gaseous SeH(NHtBu)⁺ (doublet, cation of: (tert-butylamido)hydridoselenium) was studied in ωB97X-D3(BJ) (remark: the ion is at best metastable), where its Hirshfeld atomic charge of Se equals 0.43 e, its q_Hirshfeld(terminal H on central Se) equals 0.10 e, its Hirshfeld charge on the t-butylamido ligand equals 0.46 e, its Hirshfeld ρs(Se) equals 0.46, its net Hirshfeld spin population at the lone H ligand of the central Se equals 0.01 and its NHtBu Hirshfeld spin population equals 0.53.